PBE predicts that ordered In0.5Al0.5GaO3 (R3, No. 146) (remark: doubtful) has an orientationally averaged effective hole mass (harmonic average) of 1.599 mₑ.